{"formula": "ordered In0.75Al0.25Sb", "sg": "I-42m, no. 121", "case": "(101) slab, top layer half a layer of In, then Sb, from the bulk band edges", "xc": "HSE06", "E_vac − E_CBM [eV]": 3.92}
{"formula": "LaYO3", "sg": "Ibca, no. 73", "case": "(011) slab, top layer LaO, then O, from the bulk band edges", "xc": "r2SCAN", "E_vac − E_CBM [eV]": 0.38}
{"formula": "KB5O7(OH)2·H2O", "sg": "P21/c, no. 14", "case": "(100) slab, top layer H, then O2H, from the bulk band edges", "xc": "HSE06", "E_vac − E_CBM [eV]": 0.04}
{"formula": "CdCl2-type NiI2", "sg": "R-3m", "case": "(10-110) surface, ending in I over Ni, from the bulk band edges", "xc": "HSE06", "E_vac − E_CBM [eV]": 3.97}
{"formula": "AuIn5Te8", "sg": "C2, no. 5", "case": "(001) slab, top layer InTe2, then Te, from the bulk band edges", "xc": "HSE06", "E_vac − E_CBM [eV]": 4.26}
{"formula": "Ca2FeO3Cl", "sg": "P4/nmm, no. 129", "case": "(102) slab, top layer half a layer of Cl, then O, Fe, Ca, O, O, Cl, Ca, Ca, half a layer of Cl and O, from the bulk band edges", "xc": "r2SCAN+U", "E_vac − E_CBM [eV]": 3.14}
{"formula": "Sr2PdO3", "sg": "Immm, no. 71", "case": "(110) slab, top layer Sr2PdO2, then O, from the bulk band edges", "xc": "r2SCAN", "E_vac − E_CBM [eV]": 2.75}
{"formula": "Gd5Y3O12", "sg": "I212121, no. 24", "case": "(011) slab, top layer GdO3, then GdY, GdO3 and O, from the bulk band edges", "xc": "r2SCAN", "E_vac − E_CBM [eV]": 0.70}